Formula, Symmetry, Method, Theoretical energy gap [eV]
francium magnesium selenide (Fr₂MgSe₂), Ibam, LC-ωPBE, 7.33